Computed values

Formula & Case & Functional & Result \\
\hline
product complex for the gas-phase ligand-exchange reaction SiF$_4$ + Al(CH$_3$)$_2$Cl → SiClF$_3$ + Al(CH$_3$)$_2$F & spin singlet & ωB97X-D3(BJ) & d(Al–F) for the bond formed by the reaction 1.69 angstrom; Mayer bond order of the Al–F bond formed in the reaction 0.94 \\
an intermediate of the gas-phase ligand exchange TiF4 + Al(CH3)2Cl → TiClF3 + Al(CH3)2F & singlet, with both the old and the new bonds & ωB97X-D3(BJ) & d(Al–F) for the bond formed by the reaction 1.80 angstrom; Mayer bond order of the Al–F bond formed in the reaction 0.59 \\
transition state of the gas-phase ligand metathesis of MoOF$_4$ with AlH(CH$_3$)$_2$ yielding MoH(O)F$_3$ and Al(CH$_3$)$_2$F & spin multiplicity 1, reaction step 2/2 & ωB97X-V & d(Al–F) for the bond formed by the reaction 1.75 angstrom; Mayer bond order of the Al–F bond formed in the reaction 0.71 \\
the transition state of the gas-phase ligand exchange HfF4 + Al(C2H5)3 → Hf(C2H5)F3 + Al(C2H5)2F & singlet path, step 2 of 2 & ωB97X-D3(BJ) & d(Al–F) for the bond formed by the reaction 1.72 angstrom; Mayer bond order of the Al–F bond formed in the reaction 0.77 \\
an intermediate of the gas-phase ligand exchange MoOF4 + AlI3 → MoOF3I + AlFI2 & singlet, with both the old and the new bonds, off the path & ωB97X-D3(BJ) & d(Al–F) for the bond formed by the reaction 1.82 angstrom; Mayer bond order of the Al–F bond formed in the reaction 0.56 \\
product complex for the gas-phase ligand-exchange reaction RuOF$_4$ + AlH$_3$ → RuH(O)F$_3$ + AlH$_2$F & spin singlet & ωB97X-D3(BJ) & d(Al–F) for the bond formed by the reaction 1.79 angstrom; Mayer bond order of the Al–F bond formed in the reaction 0.62 \\
gas-phase ligand-exchange reaction AlF$_3$ + BCl$_3$ → AlClF$_2$ + BCl$_2$F & - & ωB97X-D3(BJ) & reacting Al-F bond length in reactant 1 1.64 angstrom; MBO(Al–F) for the reacting bond in the first reactant 1.15; first reactant's Hirshfeld charge on aluminum 0.86 e; B–Cl interatomic distance for the bond undergoing reaction in the second reactant 1.74 angstrom; Mayer bond order of the reacting B-Cl bond in the second reactant 1.33; Hirshfeld charge at the B center of the second reactant 0.16 e \\
intermediate in the gas-phase exchange of ligands between SiF$_4$ and Al(CH$_3$)$_2$Cl to give SiClF$_3$ and Al(CH$_3$)$_2$F & singlet, both breaking and forming bonds present & ωB97X-D3(BJ) & d(Al–F) for the bond formed by the reaction 1.79 angstrom; Mayer bond order of the Al–F bond formed in the reaction 0.63 \\
the reactant complex of the gas-phase protolysis AlF3 + HCl → AlClF2 + HF & singlet & ωB97X-D3(BJ) & Al-F bond length (bond that breaks during the reaction) 1.66 angstrom; Al-F MBO (bond broken on reaction) 1.07; H-Cl bond length (bond that breaks during the reaction) 1.29 angstrom; H-Cl MBO (bond broken on reaction) 0.93; d(Al–Cl) for the bond formed by the reaction 2.46 angstrom; Mayer bond order of the Al–Cl bond formed in the reaction 0.42 \\
gaseous AlFI2⁺ & doublet, cation of: fluorodiiodoaluminium & ωB97X-D3(BJ) & Al–F separation 1.611 angstrom; central atom–ligand distance d(Al–I) 2.447 angstrom; smallest F–Al–I bond angle 137 degrees; maximum F-Al-I angle 138 degrees; I–Al–I valence angle 85 degrees \\
the reactant complex of the gas-phase ligand exchange RhF6 + Al(CH3)2Cl → RhClF5 + Al(CH3)2F & quartet & ωB97X-D3(BJ) & d(Al–F) for the bond formed by the reaction 1.85 angstrom; Mayer bond order of the Al–F bond formed in the reaction 0.54 \\
transition state of the gas-phase ligand metathesis of MoF$_6$ with AlI$_3$ yielding MoF$_5$I and AlFI$_2$ & spin multiplicity 1, reaction step 1/2 & ωB97X-V & d(Al–F) for the bond formed by the reaction 1.89 angstrom; Mayer bond order of the Al–F bond formed in the reaction 0.42 \\
pre-reactive complex for gas-phase ligand exchange between AlF$_3$ and Al(CH$_3$)$_3$ to form Al(CH$_3$)F$_2$ and Al(CH$_3$)$_2$F & spin singlet & ωB97X-D3(BJ) & Al-F bond length (bond that breaks during the reaction) 1.66 angstrom; Al-F MBO (bond broken on reaction) 1.08; Al-C bond length (bond that breaks during the reaction) 1.99 angstrom; Al-C MBO (bond broken on reaction) 0.90; d(Al–C) for the bond formed by the reaction 2.23 angstrom; Mayer bond order of the Al–C bond formed in the reaction 0.46 \\
product complex for the gas-phase ligand-exchange reaction MoO$_2$F$_2$ + AlH$_3$ → MoH(O)$_2$F + AlH$_2$F & spin singlet & ωB97X-D3(BJ) & d(Al–F) for the bond formed by the reaction 1.65 angstrom; Mayer bond order of the Al–F bond formed in the reaction 1.09 \\
intermediate in the gas-phase exchange of ligands between MoOF$_4$ and Al(CH$_3$)$_2$Cl to give MoOClF$_3$ and Al(CH$_3$)$_2$F & singlet, both breaking and forming bonds present & ωB97X-D3(BJ) & d(Al–F) for the bond formed by the reaction 1.78 angstrom; Mayer bond order of the Al–F bond formed in the reaction 0.63 \\
an intermediate of the gas-phase ligand exchange WOF4 + Al(CH3)3 → WO(CH3)F3 + Al(CH3)2F & singlet, with both the old and the new bonds & ωB97X-V & d(Al–F) for the bond formed by the reaction 1.89 angstrom; Mayer bond order of the Al–F bond formed in the reaction 0.45 \\
intermediate in the gas-phase exchange of ligands between MoOF$_4$ and Al(CH$_3$)$_3$ to give MoO(CH$_3$)F$_3$ and Al(CH$_3$)$_2$F & singlet, both breaking and forming bonds present & ωB97X-V & d(Al–F) for the bond formed by the reaction 1.84 angstrom; Mayer bond order of the Al–F bond formed in the reaction 0.49 \\
gaseous AlFCl2⁺ & doublet, cation of: dichlorofluoroaluminium & ωB97X-D3(BJ) & Al–F separation 1.602 angstrom; central atom–ligand distance d(Al–Cl) 2.109 angstrom; Cl–Al–Cl valence angle 81 degrees; smallest Cl–Al–F bond angle 139 degrees; maximum Cl-Al-F angle 140 degrees \\
pre-reaction complex of the gas-phase ligand exchange RuF5 + Al(CH3)3 → Ru(CH3)F4 + Al(CH3)2F & S = 3/2 & ωB97X-D3(BJ) & d(Al–F) for the bond formed by the reaction 1.75 angstrom; Mayer bond order of the Al–F bond formed in the reaction 0.66 \\
transition state of the gas-phase ligand metathesis of MoF$_6$ with Al(CH$_3$)$_3$ yielding Mo(CH$_3$)F$_5$ and Al(CH$_3$)$_2$F & reaction path with spin multiplicity 1 & ωB97X-D3(BJ) & d(Al–F) of the forming bond 2.02 angstrom; Mayer bond order (MBO) of the Al–F bond being formed 0.24 \\
AlF$_2$ + HF abstraction channel of the gas-phase H + AlF$_3$ reaction & - & ωB97X-D3(BJ) & reacting Al-F bond length in reactant 1 1.64 angstrom; MBO(Al–F) for the reacting bond in the first reactant 1.15; first reactant's Hirshfeld charge on aluminum 0.86 e \\
reactant complex (RC) for the abstraction AlF$_3$(g) + CH$_3$(g) → AlF$_2$(g) + CH$_3$F(g) & in the doublet electronic state & ωB97X-D3(BJ) & Al-F bond length (bond that breaks during the reaction) 1.65 angstrom; Al-F MBO (bond broken on reaction) 1.10; d(C–F) for the bond formed by the reaction 3.02 angstrom; Mayer bond order of the C–F bond formed in the reaction 0.00 \\
gaseous AlF(OH) & name: fluoro(hydroxo)aluminium & ωB97X-D3(BJ) & Al–F separation 1.657 angstrom; Al–O separation 1.698 angstrom; F–Al–O angle 117 degrees \\
product complex for the gas-phase ligand-exchange reaction MoF$_5$ + Al(CH$_3$)$_2$Cl → MoClF$_4$ + Al(CH$_3$)$_2$F & in the doublet electronic state & ωB97X-V & d(Al–F) for the bond formed by the reaction 1.87 angstrom; Mayer bond order of the Al–F bond formed in the reaction 0.50 \\